First-principles data

[r2SCAN] Mg2ScCrO6 in C2/m: average of the 6 shortest interatomic distances from the Cr site = 1.876 Å
[rev-vdW-DF2] CrTe2 in C2/m: average of the 6 shortest interatomic distances from the Cr site = 2.684 Å